First-principles data

## Pt$_{4}$CuAl$_{3}$ (space group #139)
r2SCAN results
free-carrier plasma energy without interband screening: 5.36 eV
minimum unscreened ħω_p over polarizations: 4.85 eV
lowest bulk plasmon energy: 19.55 eV
−ε′/ε″ (633 nm): 0.37
solar energy absorption of an opaque layer: 37 %
visible light transmittance of a 10 nm film: 35 %

## yttrium orthoborate (space group #167)
r2SCAN results
hole effective mass m$_{h}$* in the (001) plane: 1.8 m0
hole effective mass along [001]: 3.2 m0